[PBEsol on rescaled r²SCAN geometries] copper in Fm-3m, substrate-free layer, 1.07 nm thick, parallel to the (100) plane, 6 atomic layers, with 7.8 O atoms/nm² adsorbed in an ordered layer on the top face, 300 K, current along [001] (remark: not checked against measurements): Sharvin conductance per unit width = 11.3 G₀/nm, G_ballistic/A = 0.817 ×10¹⁵ S/m², ballistic conductance per area normalized to the bulk value = 0.731, fraction of bulk conductivity at the same constant scattering time = 0.599, ballistic conductance relative to the clean film along the same crystal direction = 0.800
[LAK on r²SCAN geometries] amorphous InZnO_x (In/Zn = 1/5), 60 Zn atoms, defect-free, quenched sample 2 (remark: such values missed their lab check; a learned potential made the glass): mean absolute C_Q(⁶⁷Zn) (all sites) = 19.6 MHz, mean zinc-67 quadrupolar coupling magnitude C_Q for the 47 atoms with 4 oxygen nearest neighbours = 20.0 MHz, mean zinc-67 quadrupolar coupling magnitude C_Q for the 12 atoms with 5 oxygen nearest neighbours = 16.0 MHz
[r²SCAN+rVV10] a-Zr2Al2O7, reaction Al-O + H2O → Al-OH + H-O of one molecule with one Al-O bond, at one 2.08 Å bond picked as typical, with the attacked Al bonded to 5 O, and the leaving O to 2 Al and 2 Zr at angles of 91°, 94° and 109° to the bond, with the molecule beside it, before it reacts (remark: a learned potential made the glass; other bonds change too): Bader charge on the attacked Al atom = 2.49 e, atoms-in-molecules (AIM) net charge of the leaving oxygen = -1.43 e, net atomic charge of the molecule's O from Bader analysis = -1.41 e, Bader charge q(H) of the transferred atom = 0.64 e
[r2SCAN] a-InGaZnO (In:Ga:Zn = 2:1:2), O atom (bonded to 4 In; to 3 In without the defect; 2.79 Å from the defect) at an O vacancy (charge 0; the missing O was bonded to 3 In and 1 Ga; nearest metals Ga at 1.8 Å, In at 2.0 Å, In at 2.4 Å, In at 2.5 Å and Ga at 3.5 Å) (remark: such values missed their lab check; a learned potential made the glass): C_Q(¹⁷O) = -3.39 MHz, EFG asymmetry parameter η = 0.53
[HSE06 on r²SCAN geometries] amorphous InZnO_x (In/Zn = 1/3), In atom (bonded to 6 O at 2.08 to 2.43 Å), defect-free, quenched sample 3 (remark: such values missed their lab check, which had only other elements; a learned potential made the glass): QCC C_Q for In-115 = 297 MHz
[HSE06] wurtzite aluminium nitride in P63mc, Al-vacancy-assisted migration of Al-site Zn, path: the lowest for long-range travel within one plane, charge -4 (remark: the pair may not be bound; a rival form or path lies close; not checked against measurements): volume of migration, defined as +∂Em/∂p = -1.9 Å3, strain derivative of the migration barrier for biaxial strain in the (001) plane (tensile positive) = 93 meV/%, smallest signed change in migration barrier per unit tensile strain over all orientations, uniaxial stress along [100] = -32 meV/%, maximum strain derivative of the migration barrier over orientations, uniaxial stress along [100] (tensile strain positive) = 131 meV/%
[r²SCAN+rVV10] P21/c monoclinic phase of ZrO2 with Be dopants at 3.12% of cation sites and charge-neutralizing O vacancies at 1.56% of sites, clamped to the polar phase's (001) plane at 0% biaxial strain, in its own lowest orientation, one quasi-random Zr31BeO63 cell: mean net Bader charge of Be = 1.76 e, mean net Bader charge of Zr = 2.68 e, mean net Bader charge of O = -1.35 e
[r2SCAN] amorphous MgSiO3 with one added K atom, charge +1, mean over cells (remark: a learned potential made the glass): atoms-in-molecules charge of K in the pre-migration state = 0.86 e, total spin moment at the initial state (IS) of the hop = 0 Bohr magnetons, d_min(K–X), X = any atom, migration initial state = 2.54 Å, network deformation energy of the glass in the initial configuration of the diffusion hop = 0.32 eV
[transition-state theory on r²SCAN+rVV10] Ru(0001), with a full layer of H in fcc hollows, reaction MoO2Cl2 → MoO2Cl* + Cl*, 1.01 nm² cell, gas at 10 Pa (remark: this method missed its lab check on sticking probabilities; a lower path may exist; another reaction may be faster): Arrhenius activation energy of the reaction from the adsorbed state at 250 °C = 0.94 eV, log10(ν / s⁻¹) of the reaction out of the adsorbed state at 250 °C = 12.1, log k (base 10, k in s⁻¹) for the surface reaction from the adsorbed state at 250 °C = 3.0, log10 of the back-reaction rate constant in s⁻¹ at 250 °C = 4.8, log10 of the forward rate per site in s⁻¹ at 250 °C, ignoring the reverse reaction = -5.4
[r²SCAN on r²SCAN+rVV10 geometries] HfO2(-111) (monoclinic, fluorinated, F coverage 18.3 nm⁻²), surface Hf atom (bonded to 4 F and O, and to C of the adsorbate; 0.2 Å below the adsorbate-free surface's top heavy atom) beside reacted InMe3 (split into C2H6In (on F) and CH3 (on Hf)), coverage 0.76 per nm² (remark: the surface is metastable, as it has a lower form; other products may be lower): ground-state Bader charge of Hf = 2.62 e, QTAIM charge of Hf in the presence of the core hole, including the hole's charge = 2.75 e
[RPBE//rev-vdW-DF2] atomic H coadsorbed with 6.8 preadsorbed I atoms per nm² on Ir(111), 1.03 nm² cell (remark: the same calculation in rev-vdW-DF2 missed its lab check on clean surfaces): reaction energy of formation from gaseous H2 = 0.15 eV, weakening of adsorption relative to the clean surface (positive if weaker) = 0.52 eV
[PBEsol] B at the Ru(0001)/bcc Ta(110) coincidence interface, one solute atom per 0.76 nm², matched at 6:5 surface cells, rotated by 19.5°, Ta strained by 0.2% and -1.8% (remark: the same calculation in r2SCAN missed its lab check; an idealized interface, with no sites tried inside the Ta; the conductor would break within itself first): Rice-Wang change in cleavage work per impurity atom (negative when embrittling), impurity left on the Ru side of the cleaved interface = 0.12 eV
[ωB97M-V//PBE0-D3(BJ)] gas-phase reaction ReF6 + NH3 → ReF5(NH2) + HF (remark: not checked against measurements; spin-orbit coupling is treated only roughly): reaction enthalpy ΔHr at T = 298 K = -17.9 kJ/mol, reaction Gibbs free energy at 298 K and 1 bar = -17 kJ/mol, reaction Gibbs free energy at 500 K and 1 bar = -16 kJ/mol, reaction Gibbs free energy at 700 K and 1 bar = -16 kJ/mol
[PBE0-D3(BJ)] the gas-phase reaction SiH2(OH2) → SiH2 + H2O: d(Si-O) to the leaving ligand in the reactant = 2.063 Å, total WMBO to the leaving ligand = 0.40, k_rel (relaxed force constant) of the bond undergoing dissociation = 67 N/m, Bader charge of the leaving ligand in the reactant = 0.02 e, non-ZPE-corrected dissociation energy to fragments in their unrelaxed geometries = 80 kJ/mol
[r2SCAN] diplatinum silicide in I4/mmm, N interstitial (remark: another form has nearly the same energy): ΔV_rel, 216-site supercell = 10.9 Å3, nearest defect atom–Si distance = 1.71 Å, Bader net charge of the nitrogen atom forming the defect = -1.40 e
[ωB97M-V//ωB97X-D3(BJ)] NH2⁻ loss from MgCl(NH2)⁻ to form MgCl in the gas phase (remark: not checked against measurements): 0 K dissociation energy = 3.42 eV
[r2SCAN] interstitial C in the Σ9 (221)[1-10] symmetric tilt GB of CsCl-structure RuAl, most stable site, one solute atom per 0.80 nm²: shortest C–Ru interatomic distance involving the solute = 1.99 Å, shortest C–Al interatomic distance involving the solute = 2.07 Å, QTAIM charge of the C solute = -1.28 e, carbon solute atomic volume from Voronoi analysis = 9.6 Å3
[r²SCAN + T-matrix and Boltzmann transport] wurtzite gallium(III) nitride, Ag on the Ga site, charge -2, no free-carrier scattering, 1e20 defects/cm³ (remark: this method missed its lab check on dopants that give free carriers; the defect's scattering is probably a little low): mode-averaged phonon-defect scattering rate at ν = 1 THz = 0.19 ns⁻¹, mode-averaged phonon-defect scattering rate at ν = 1.5 THz = 2.0 ns⁻¹, mode-averaged phonon-defect scattering rate at ν = 2 THz = 160 ns⁻¹, mode-averaged phonon-defect scattering rate at ν = 3 THz = 39 ns⁻¹, mode-averaged phonon-defect scattering rate at ν = 4 THz = 64 ns⁻¹, mode-averaged phonon-defect scattering rate at ν = 6 THz = 78 ns⁻¹
[rev-vdW-DF2] SiClI2 adsorbed on Si-terminated ZrSi2(021) (axes c < a < b) (remark: this method missed its lab check): formation energy w.r.t. HCl(g) + SiH4(g) + HI(g) + H2(g) = -3.52 eV
[r2SCAN] copper dialuminide in I4/mcm, substrate-free layer, 0.71 nm thick, parallel to the (110) plane, 7 atomic layers, both faces Al-terminated and cut 0.77 Å above the next Cu layer (remark: not checked against measurements): energy per atom relative to the bulk crystal at 0 K (excess atoms referenced to Cu metal) = 0.252 eV/atom, excess energy per unit nominal surface area at 0 K with metallic copper as the reference for surplus atoms = 0.99 J/m^2
[PBE0-D3(BJ)//ωB97X-D3(BJ)] the gas-phase dissociative electron attachment e⁻ + Te(SiMe3)2 → Te(SiMe3)⁻ + SiMe3 (remark: not checked against measurements): thermochemical threshold Eth(0 K) = 0.81 eV
[r2SCAN] a-InGaZnO (In:Ga:Zn = 3:1:1), Ga atom (neighbours O at 1.93, 1.94, 1.98 and 1.98 Å; H at 1.74 Å; nearest metal In at 3.12 Å; 1.58 Å from the defect) at an O vacancy holding one H (charge +1; as H on metal; the missing O was bonded to 2 In and 1 Ga; nearest metals Ga at 1.6 Å, In at 2.2 Å, In at 2.6 Å, In at 3.2 Å and In at 3.6 Å) (remark: not checked against measurements; a learned potential made the glass; without the cell's charged background, about 0.2 eV higher per unit of positive charge; with the core hole its sign may differ): ΔEB(Ga 1s, initial state) with respect to the pristine-film Ga average = 0.66 eV, Ga 1s binding energy shift in the initial-state approximation, relative to the same atom without the defect = 0.34 eV
[CCSD(T)//ωB97X-D3(BJ)] the gas-phase dissociative ionization e⁻ + SiH2(NiPr2) → SiH2 + NiPr2⁺ (rearranged) + 2 e⁻ (remark: not checked against measurements): thermochemical threshold Eth(0 K) = 8.03 eV
[r2SCAN] Al adatom on fcc Al(331), in a larger cell of 135 sites, ideal cut (remark: this method missed its lab check; a lower path may exist): migration energy barrier transverse to [-110] = 0.87 eV